DFT results

At the r2SCAN+rVV10 level, the reaction Zn-O + CH3OH → Zn-OCH3 + H-O of one molecule with one Zn-O bond in amorphous-phase Zn2SiO4 (at one 2.01 Å bond picked as typical, with the attacked Zn bonded to 4 O, and the leaving O to 1 Si and 3 Zn at angles of 95°, 123° and 135° to the bond, in the product) (remark: a learned potential made the glass; other bonds change too) shows a net charge on the attacked Zn by Bader partitioning of 1.32 e, a Bader charge of the leaving oxygen of -1.50 e, a net Bader charge on the reacting molecule's O of -1.20 e and a net Bader charge on the transferring H of 0.68 e.